| Formula | Space group | System | Theory | Remark | Result |
|---|---|---|---|---|---|
| reaction Ti(CH3CH(CH3)O)4* → Ti(CH3CH(CH3)O)3(CH3C(CH3)O)* + H* on Si-terminated C54-TiSi2(111) precovered with 8.8 Si per nm² | - | 1.82 nm² surface supercell | rev-vdW-DF2 | this method missed its lab check on clean surfaces' barriers; the barrier may be too high, as the path starts above the reactants' lowest state; the search may have missed a lower arrangement of the layer; it binds differently on the clean surface | energy of the transition state less that on the clean surface, both relative to the gas 0.75 eV |
| clean W(110) surface | - | I atom (in I3Ti; bonded to Ti, and to W of the surface) of reacted TiI4 (split into I3Ti (on W) and I (on W)), θ = 0.88 nm⁻² | PBEsol ΔSCF on r2SCAN+rVV10 geometries | not checked against measurements; other products may be lower | core-level I 3d5/2 binding-energy shift (relative to I bonded to Ti in gaseous titanium tetraiodide, after adding the adsorbate-free surface's work function) -1.44 eV |
| OH-covered a-SiO<sub>2</sub> with 4.1 OH sites per nm² | - | reaction (O)2Al(OiPr)* + H2O → (O)2Al(OH)* + iPrOH (co-reactant's ligand exchange; following O-H* + AlMe2(OiPr) → O-AlMe(OiPr)* + CH4 and then O-H* + O-AlMe(OiPr)* → (O)2Al(OiPr)* + CH4; the grafted Al is bonded to two O, one OH and one Si of the surface), 1.45 nm² surface cell | RPBE//r2SCAN+rVV10 | r2SCAN+rVV10 missed its lab check on barriers; one patch of a glass that a learned potential made | activation barrier (from the adsorbed state) 0.33 eV; transition-state energy (relative to the separated reactants) -0.41 eV; reverse barrier (from the adsorbed products) 0.60 eV; overall barrier (largest rise from any state to a later one, desorption included) 0.91 eV |
| NbSi<sub>2</sub> | P6<sub>2</sub>22 | neutral Si vacancy defect, chemical-potential range limited by precipitation of the pure elements or by vacancies forming spontaneously, without other compounds as competing phases | PBEsol on r2SCAN geometries | not checked against measurements | formation energy (Nb-rich) 1.78 eV; formation energy (Si-rich) 2.77 eV |
| reaction of NH<sub>2</sub>OH with Ge(OH)(SiH<sub>3</sub>)<sub>3</sub> in water to give Ge(OH)(ONH<sub>2</sub>)(SiH<sub>3</sub>)<sub>2</sub> and SiH<sub>4</sub> | - | in pure water, 1 M undissociated molecules, continuum solvation only | LC-ωPBE-D3(BJ)/SMD//B3LYP-D4 | checked against only a few measurements | Gibbs energy of reaction at 25 °C -9.0 kJ/mol |
| a 6-atom Nb cluster on Si(111), with one CH3 on each top Si atom | - | lowest form found, unreacted with the surface | rev-vdW-DF2 | the same calculation in r2SCAN+rVV10 missed its lab check; may include a change of the surface itself; rests on an intact structure that is metastable against reacting with the surface; the program warned about an electronic state | binding energy per atom against free atoms (positive if bound) 4.55 eV |
| AlN | - | complex of the H interstitial and a substitutional O impurity at the N site, μ<sub>tot</sub>(q = +2) = 0 μB, μ<sub>tot</sub>(q = +1) = 1 μB, q = +2 in a metastable atomic configuration | r2SCAN meta-GGA | one charge is never the lowest (negative U); the pair isn't bound at some charges; one vibration describes it poorly; from an extrapolated curve; such values missed their lab check | Huang Rhys factor (charge +1, from the geometry of charge +2) 39 |
| α-Al2O3 | R-3c | C on O's site next to interstitial Cu, charge 0, spin 1/2, about C1 symmetry, nucleus: Cu with 1 C at 1.91 Å, 5 O at 2.04 to 2.10 Å and 2 Al at 2.21 to 2.23 Å, part of the defect and with the most spin | DD-PBE0 on HSE06 geometries | transition-metal guests' couplings missed their lab check; much of the isotropic part may be the PAW potential's error; the orbital term is left out, and may be large | isotropic ⁶³Cu hyperfine coupling a 450 MHz |
| structural model 2 of SiO<sub>2</sub> on (001)-oriented Si | - | O atom (bonded to 2 Si at 1.61 Å with an angle of 128°; 2.3 Å from the defect's centre; 0.1 Å into the amorphous SiO2 from the interface) at a regular Si-Si bond with added Cl (charge 0; spin moment 1 μB; 1.0 Å into the Si from the interface) in a stack | PBEsol ΔSCF on HSE06 geometries | atoms' shifts narrowly missed their lab check; one small model of the interface; the mean of any spin-split line; the named bond stays whole, and another breaks | core-level O 1s binding-energy shift (relative to the mean line inside the amorphous SiO2 without the defect) -0.69 eV |
| HfO2 | Pca21 | C on O's site next to C on O's site, charge +1, spin 1/2, on the O site with 4 Hf at a mean 2.18 Å and the O site with 4 Hf at a mean 2.18 Å, about C1 symmetry, nucleus: Hf with 5 O at 2.03 to 2.22 Å and 2 C at 2.23 to 2.26 Å, 2.23 Å from the atom with the most spin | PBEsol on HSE06 geometries | the electron may be partly the host's own | net spin on the atom (in its Voronoi cell) 0.116 electrons |
| hexagonal La2O3 | P-3m1 | Zr on La's site next to interstitial O, charge 0, spin 1/2, about Cs symmetry, nucleus: La with 7 O at 2.28 to 2.78 Å, 5.51 Å from the atom with the most spin | HSE06 hybrid DFT | this charge is never the stable one | net spin on the atom (in its Voronoi cell) 0.001 electrons |
| bare Si<sub>0.5</sub>Ge<sub>0.5</sub>(100) in the p(2×2) buckled-dimer reconstruction | - | Si atom (in Cl3Si; bonded to 3 Cl, and to Ge of the surface) of reacted SiCl4 (split into Cl3Si (on Ge) and Cl (on Si)), θ = 0.82 nm⁻² | r2SCAN ΔSCF on r2SCAN+rVV10 geometries | its lab check passed, but had no case like this; one random arrangement of the alloy; other products may be lower | core-level Si 2p3/2 binding energy (from the vacuum level of the adsorbate-free surface, calibrated to one measured line) 107.29 eV; core-level Si 2p3/2 binding-energy shift (relative to the substrate's own line) 3.08 eV; initial-state part of the Si 2p3/2 shift (relative to the substrate's own line) 2.11 eV; final-state (screening) part of the Si 2p3/2 shift (relative to the substrate's own line) 0.97 eV |